Simulation summary

Formula, System, Method, Remark, Result
amorphous Al2O3 with 7.2 OH per nm², "reaction O-[C3H9Si]* + MoOCl4 → O-MoCl4(O[C3H9Si])* at a full inhibitor layer of (dimethylamino)trimethylsilane (bound by SiMe3(NMe2) + H* → SiC3H9* + C2H7N; 2.7 per nm²), 1.11 nm² cell, gas at 10 Pa", transition-state theory on optB88-vdW//r2SCAN+rVV10, not checked against measurements; an unconfirmed saddle; one patch of a glass that a learned potential made; the slab has a lower form; with estimated vibrations, log10 of the rate constant of the reaction from the adsorbed state in s⁻¹ (400 °C) -0.4
amorphous SiO2 with 4.1 OH/nm², "reaction O-[C4H12NSi]* + HfCpCl3 → O-Hf(C5H5)Cl2* + [C4H12NSi]Cl (HfCpCl3 = trichloro(cyclopentadienyl)hafnium) at a full inhibitor layer of bis(dimethylamino)dimethylsilane (bound by SiMe2(NMe2)2 + H* → SiC4H12N* + C2H7N; 2.1 per nm²), less one molecule per cell,, 1.45 nm² cell, gas at 10 Pa", transition-state theory on ωB97M-V//r2SCAN+rVV10, not checked against measurements; one patch of a glass that a learned potential made; the reference layer relaxed to a lower form; the slab has a lower form; with estimated vibrations, log10 of the rate constant of the reaction from the adsorbed state in s⁻¹ (250 °C) -2.6
O-terminated TiN(111) with 1 ML O on the sites of the next N layer and H on 1/3 of the O atoms, "reaction O-H* + MoO2Cl2 → O-MoOCl2(OH)*, 0.93 nm² cell, gas at 10 Pa", transition-state theory on rev-vdW-DF2//r2SCAN+rVV10, this method missed its lab check on sticking probabilities; crowded by its periodic images; the adsorbed molecule is an ion, log10 of the rate constant of the reaction from the adsorbed state in s⁻¹ (250 °C) 12.7
amorphous Si3N4 with 4.3 NH2 and 4.3 NH per nm², "reaction HexSH → C6H13S* + H* (by S-H scission, opening one of the surface's Si-N bonds; HexSH = hexanethiol), 1.16 nm² cell, gas at 10 Pa", transition-state theory on ωB97M-V//r2SCAN+rVV10, r2SCAN+rVV10 missed its lab check on sticking probabilities; its edge-sharing tetrahedra may be unusually reactive; one patch of a glass that a learned potential made; the slab has a lower form; with estimated vibrations, log10 of the rate constant of the reaction from the adsorbed state in s⁻¹ (250 °C) 2.4
amorphous HfO2 with 6.7 OH/nm², "reaction Hf(NMe2)4 → HfC8H24N4(H)* (in which the surface's O-H bond parts, with what it took from the surface in brackets; Hf(NMe2)4 = tetrakis(dimethylamido)hafnium) at a full inhibitor layer of (dimethylamino)trimethylsilane (bound by SiMe3(NMe2) + H* → SiC3H9* + C2H7N; 2.5 per nm²), less one molecule per cell,, 1.19 nm² cell, gas at 10 Pa", transition-state theory on optB88-vdW//r2SCAN+rVV10, "not checked against measurements; from a constrained structure, not a true saddle; one patch of a glass that a learned potential made; with estimated vibrations", log10 of the rate constant of the reaction from the adsorbed state in s⁻¹ (250 °C) 7.4
pristine W(110), "reaction MoCp2H2 → C10H11Mo* + H* (by C-H scission; MoCp2H2 = bis(cyclopentadienyl)dihydridomolybdenum) at a full inhibitor layer of acetic acid (bound by AcOH → C2H3O2* + ½ H2; 7.4 per nm²), 1.48 nm² cell, gas at 10 Pa", transition-state theory on rev-vdW-DF2//r2SCAN+rVV10, "not checked against measurements; from a constrained structure, not a true saddle; with estimated vibrations", log10 of the rate constant of the reaction from the adsorbed state in s⁻¹ (250 °C) -64.3